Ca<sub>4</sub>Ag<sub>3</sub>Bi (space group R-3m, No. 166) was studied in DFT-PBEsol, where its DOS within ~0.4 eV of E<sub>F</sub> equals 0.538 states/eV per atom.
Hf<sub>5</sub>Pd<sub>3</sub> (110) (space group P4/mmm, No. 123) (t<sub>film</sub> = 11.4 Å) was studied in DFT-HSE06, where its theoretical bandgap energy equals 0.00 eV.
Mo<sub>Hf</sub> in HfTa<sub>2</sub>N (space group P4/nmm, No. 129) (site fraction 1/8) was studied in r2SCAN+SOC, where its DOS within ~0.4 eV of E<sub>F</sub> equals 0.667 states/eV per atom.
Within DFT-HSE06, Ge<sub>S</sub> in indium sulfide (space group R-3c, No. 167) (site fraction 1/18) is found to have a theoretical widest band gap in the vicinity of the Fermi level of 0.201 eV. When undoped In2S3 (β, I41/amd) is measured, the band gap is 2.0 eV.
Within DFT-HSE06, HgZn<sub>2</sub>SSe<sub>2</sub> (010) (space group Cm, No. 8) (t<sub>film</sub> = 6.0 Å) is found to have a theoretical bandgap energy of 2.44 eV.
Within DFT-HSE06, the (11-20) surface of Sr2IrZn (space group R3m) (19.5 Å film) is found to have a theoretical bandgap energy of 0.00 eV.
Within rMS-RPBEl, TlInAl<sub>2</sub>Po<sub>4</sub> (space group I422, No. 97) is found to have an E<sub>f</sub> of -0.19 eV per atom.
IrCoGe<sub>2</sub> (space group Fm-3m, No. 225) was studied in BEEF-vdW (remark: doubtful: the average over energy may be far from the value at the Fermi level itself, and can even change the other way), where its DOS within ~0.4 eV of E<sub>F</sub> equals 0.587 states/eV per atom and its degree of spin polarisation around E<sub>F</sub> equals -24.24 %.
Within DFT-HSE06, Nb<sub>5</sub>Cr (space group Cmmm, No. 65) is found to have a theoretical bandgap energy of 0.00 eV.
Te<sub>I</sub> (site 2 of 3) in La<sub>6</sub>Ge<sub>3</sub>I<sub>5</sub> (space group P-1, No. 2) (site fraction 1/10) was studied in PET-MAD-S 1.6 (machine-learned potential), where its ΔE<sub>sub</sub> equals 0.72 eV.
Within DFT-PBEsol, CaLa2ThN4 (space group I4/mmm) is found to have an E<sub>f</sub> of -1.43 eV per atom.
Within RPA@r2SCAN, ordered Na<sub>0.75</sub>Li<sub>0.25</sub>O (space group Cm, No. 8) (remark: doubtful: the cell and its end members may not have kept one structure) is found to have a mixing energy relative to LiO and NaO in the C2/m structure of 37.92 meV atom⁻¹.
Within DFT-r2SCAN, Mg substituting for In in Th2Pd2In (space group P4/mbm) (1 in 6) is found to have a lattice parameter a of 7.894 Å, a cell parameter along the c axis of 3.858 Å, an average distance from the impurity site to the 14 nearest atoms of 3.416 Å and a relative change in mean atomic volume of -0.007 %.
Within DFT-r2SCAN, As<sub>S</sub> in Be<sub>3</sub>ZnS<sub>2</sub>Se<sub>2</sub> (space group Cmm2, No. 35) (site fraction 1/8) is found to have a lattice parameter a of 7.323 Å, a length of lattice vector b of 7.342 Å, a cell parameter along the c axis of 5.133 Å, an average distance from the impurity site to the 4 nearest atoms of 2.295 Å and a relative change in mean atomic volume of 1.116 %.
Neutral H<sub>i</sub> in Sr<sub>4</sub>Zn<sub>3</sub>Si (space group Pmm2, No. 25) (vs. pure elements, 32 atoms/cell) was studied in DFT-r2SCAN, where its formation energy equals -0.66 eV.
MgPtPd<sub>4</sub> (100) (space group Cmmm, No. 65) (t<sub>film</sub> = 5.9 Å) was studied in DFT-r2SCAN, where its E<sub>vac</sub> − E<sub>F</sub> equals 4.79 eV.
Li<sub>2</sub>CeN<sub>2</sub> (10-11) (space group P-3m1, No. 164) (t<sub>film</sub> = 10.7 Å) was studied in DFT-HSE06, where its theoretical E<sub>g</sub> (direct) equals 2.766 eV.
Cr<sub>2</sub>FeGaN (space group P4/mmm, No. 123) was studied in r2SCAN+rVV10, where its DOS within ~0.4 eV of E<sub>F</sub> equals 0.699 states/eV per atom, its degree of spin polarisation around E<sub>F</sub> equals -0.10 % and its maximum atom-resolved spin moment equals 2.283 μ_B.
Within rev-vdW-DF2, a free-standing 2D crystal of MoReS<sub>4</sub> (space group Pc, No. 7) (2 layers thick) is found to have an E<sub>vac</sub> − E<sub>F</sub> of 4.62 eV.
InGa<sub>3</sub>Al<sub>4</sub>N<sub>8</sub> (space group P1, No. 1) was studied in DFT-HSE06, where its theoretical widest band gap in the vicinity of the Fermi level equals 3.220 eV and its theoretical energy separation between the highest filled and lowest empty states equals 3.220 eV.
The (11-20) surface of YAgAl4Ge2 (space group R-3m) (8.4 Å film) was studied in DFT-r2SCAN, where its DOS within ~0.2 eV of E<sub>F</sub> equals 0.335 states/eV per atom.
A neutral O vacancy (site 1 of 2) in YGe2TaO8 (space group I-4) (24-atom cell) was studied in DFT-PBEsol, where its theoretical widest band gap in the vicinity of the Fermi level equals 2.240 eV and its theoretical energy separation between the highest filled and lowest empty states equals 2.240 eV.
Within DFT (LDA), the (001) surface of TlCl (space group Fm-3m) (9.5 Å film) (remark: doubtful: it includes the strain energy of another functional's geometry) is found to have a surface energy per unit area of 0.16 J/m².
Within r2SCAN+SOC, the (10-10) surface of Nb2Ru (space group P-3m1) (15.6 Å film) is found to have a theoretical bandgap energy of 0.00 eV.